Calculated properties

formula  theory  remark  result  measured
Zr(0001) on Sr-ended SrHfO3(010) (orthorhombic perovskite structure)  r²SCAN+rVV10 with HSE06 band edges  -  barrier height Φ<sub>Bn</sub> 1.18 eV  -
film of rhombohedral Bi(01-15) on tetragonal PbTiO<sub>3</sub>(100)  r²SCAN+rVV10 with HSE06 band edges  this method failed a lab check: a barrier's change between two metals on one substrate  barrier height Φ<sub>Bn</sub> 0.815 eV; barrier height Φ<sub>Bp</sub> 2.04 eV  -
Mo<sub>3</sub>Si/GaAs(100)  r²SCAN with HSE06 band edges  this method failed a lab check: a barrier's change between two contacts on one III–V crystal; this method failed a lab check: a barrier's change between two nitrides or other such compounds on Si or Ge  barrier height Φ<sub>Bn</sub> 0.622 eV; barrier height Φ<sub>Bp</sub> 0.603 eV  -
Cu(111) on rock salt-type KCl(001)  r²SCAN+rVV10 with HSE06 band edges  -  barrier height Φ<sub>Bn</sub> 2.83 eV  -
P6222 NbSi2(0001) on Cmce KO(111)  r²SCAN+rVV10 with HSE06 band edges  this method failed a lab check: a barrier's change between two metals on one substrate  barrier height Φ<sub>Bn</sub> 2.69 eV; barrier height Φ<sub>Bp</sub> 1.55 eV  -
Ru(0001) on β-NaFeO2-type LiGaO<sub>2</sub>(010)  r²SCAN+rVV10 with HSE06 band edges  -  barrier height Φ<sub>Bn</sub> 1.65 eV  -
film of cubic AuZn(110) on orthorhombic ZnSiN<sub>2</sub>(010)  r²SCAN+rVV10 with HSE06 band edges  this method failed a lab check: a barrier's change between two metals on one substrate  barrier height Φ<sub>Bn</sub> 2.55 eV; barrier height Φ<sub>Bp</sub> 2.33 eV  -
HfN/Si(100)  r²SCAN with HSE06 band edges  this method failed a lab check: a barrier's change between two nitrides or other such compounds on Si or Ge  barrier height Φ<sub>Bn</sub> 0.317 eV; barrier height Φ<sub>Bp</sub> 0.802 eV  -
V/Si(110)  r²SCAN with HSE06 band edges  -  barrier height Φ<sub>Bn</sub> 0.450 eV; barrier height Φ<sub>Bp</sub> 0.669 eV  V on Si: Schottky barrier for electrons = 0.67 eV (single crystal, (111) face, 1-2 Å V deposited at room temperature on cleaved (2x1) surface, Si 2p core-level photoemission)
P63/mmc La(0001) on F-43m BAs(110)  r²SCAN+rVV10 with HSE06 band edges  this method failed a lab check: a barrier's change between two metals on one substrate  barrier height Φ<sub>Bn</sub> 1.38 eV; barrier height Φ<sub>Bp</sub> 0.372 eV  -
1L-WSSe (S side down)/Mg(0001)  r²SCAN+rVV10 with HSE06 band edges  this method failed a lab check: a barrier's change between two contacts, against spectra  barrier height Φ<sub>Bn</sub> 0.339 eV; barrier height Φ<sub>Bp</sub> 1.59 eV  -
1L-WSSe (Se side down)/Ti(0001)  r²SCAN+rVV10 with HSE06 band edges  this method failed a lab check: a barrier's change between two contacts, against spectra  barrier height Φ<sub>Bn</sub> 0.900 eV; barrier height Φ<sub>Bp</sub> 1.03 eV  -
1L-GaSe/Ag(100)  r²SCAN+rVV10 with HSE06 band edges  this method failed a lab check: a barrier's change between two contacts, against spectra  barrier height Φ<sub>Bn</sub> 0.569 eV; barrier height Φ<sub>Bp</sub> 2.42 eV  -
film of orthorhombic ZrTe<sub>5</sub>(010) on orthorhombic La<sub>4</sub>O<sub>4</sub>Se<sub>3</sub>(100)  r²SCAN+rVV10 with HSE06 band edges  this method failed a lab check: a barrier's change between two metals on one substrate  barrier height Φ<sub>Bn</sub> 1.66 eV; barrier height Φ<sub>Bp</sub> 0.565 eV  -
film of cubic Pd(111) on trigonal BaMg<sub>2</sub>Sb<sub>2</sub>(0001)  r²SCAN+rVV10 with HSE06 band edges  this method failed a lab check: a barrier's change between two metals on one substrate  barrier height Φ<sub>Bn</sub> 0.487 eV; barrier height Φ<sub>Bp</sub> 0.679 eV  -
film of cubic Ag(100) on tetragonal ZnIn<sub>2</sub>Te<sub>4</sub>(100)  r²SCAN+rVV10 with HSE06 band edges  this method failed a lab check: a barrier's change between two metals on one substrate  barrier height Φ<sub>Bn</sub> 0.761 eV; barrier height Φ<sub>Bp</sub> 0.685 eV  -
film of cubic TiN(100) on monoclinic SnNb<sub>2</sub>O<sub>6</sub>(001)  r²SCAN+rVV10 with HSE06 band edges  this method failed a lab check: a barrier's change between two metals on one substrate  barrier height Φ<sub>Bn</sub> 0.303 eV; barrier height Φ<sub>Bp</sub> 2.18 eV  -
C2/m Ni3Sn4(001) on Fddd Sc2S3(111)  r²SCAN+rVV10 with HSE06 band edges  this method failed a lab check: a barrier's change between two metals on one substrate  barrier height Φ<sub>Bn</sub> 0.246 eV; barrier height Φ<sub>Bp</sub> 1.69 eV  -
film of cubic Pt(111) on cubic ZnTe(110), fit 2  r²SCAN+rVV10 with HSE06 band edges  this method failed a lab check: a barrier's change between two metals on one substrate  barrier height Φ<sub>Bn</sub> 0.955 eV; barrier height Φ<sub>Bp</sub> 1.08 eV  -
film of cubic TmAu(110) on orthorhombic SiS<sub>2</sub>(110), fit 2  r²SCAN+rVV10 with HSE06 band edges  this method failed a lab check: a barrier's change between two metals on one substrate; 4f levels left out  barrier height Φ<sub>Bn</sub> 0.488 eV; barrier height Φ<sub>Bp</sub> 3.39 eV  -
film of tetragonal Sn(100) on cubic SiGe(110)  r²SCAN+rVV10 with HSE06 band edges  this method failed a lab check: a barrier's change between two metals on one substrate  barrier height Φ<sub>Bn</sub> 0.843 eV; barrier height Φ<sub>Bp</sub> 0.166 eV  -
Sb(0001) on NaTaO3(001) (orthorhombic perovskite structure)  r²SCAN+rVV10 with HSE06 band edges  -  barrier height Φ<sub>Bn</sub> 0.628 eV  -
film of cubic V(110) on cubic Cu<sub>2</sub>O(110)  r²SCAN+rVV10 with HSE06 band edges  this method failed a lab check: a barrier's change between two metals on one substrate  barrier height Φ<sub>Bn</sub> 1.16 eV; barrier height Φ<sub>Bp</sub> 0.794 eV  -
film of cubic Pt(100) on orthorhombic CaTiO<sub>3</sub>(010)  r²SCAN+rVV10 with HSE06 band edges  this method failed a lab check: a barrier's change between two metals on one substrate  barrier height Φ<sub>Bn</sub> 1.16 eV; barrier height Φ<sub>Bp</sub> 2.77 eV  -